Calculated properties

When tetragonal CsNaCaH4 (I4mm, no. 107) is calculated with PBEsol+D3(BJ), the lowest optical phonon at the zone centre (negative if imaginary) is -221.0 cm⁻¹, the mean electronic relative permittivity is 3.541, the long-wavelength refractive index (mean over directions) is 1.882 and the birefringence (extraordinary less ordinary index) is -0.009. When orthorhombic Y2GeO5 (Cmc21, no. 36) (+2% biaxial strain in the (001) plane, other dimensions held) is calculated with r²SCAN, the lowest optical phonon at the zone centre (negative if imaginary) is 86.02 cm⁻¹, the mean electronic relative permittivity is 3.676 and the long-wavelength refractive index (mean over directions) is 1.917. In the lab, unstrained Y2GeO5 (phase not stated) shows a refractive index of 1.848. When B8 BaO (-2% biaxial strain in the (10-10) plane) is calculated with vdW-DF2, the lowest optical phonon at the zone centre (negative if imaginary) is 79.06 cm⁻¹. We ran CHGNet 0.3.0 (machine-learned potential) on Ti4Ni4In2BiSb (I-4) (-1.5% biaxial strain in the (001) plane, other dimensions held) and found that its lowest optical phonon at the zone centre (negative if imaginary) is 51.14 cm⁻¹. We ran MACE-MPA-0 (machine-learned potential) on Sr2Sc (I4/mmm) and found that its lowest optical phonon at the zone centre (negative if imaginary) is 79.02 cm⁻¹. We ran optB88-vdW on B1 PbSe (+3.6% shear strain between [001] and [110]) and found that its lowest optical phonon at the zone centre (negative if imaginary) is 33.93 cm⁻¹. When monoclinic SrPb5Te6 (C2/m, no. 12) (on the lattice of SrCa5Te6) is calculated with PBEsol, the lowest optical phonon at the zone centre (negative if imaginary) is 33.34 cm⁻¹. We ran r²SCAN on Cs4AuCuAs2 (C2/m) (+1.5% uniaxial strain along [100]) and found that its lowest optical phonon at the zone centre (negative if imaginary) is 34.32 cm⁻¹.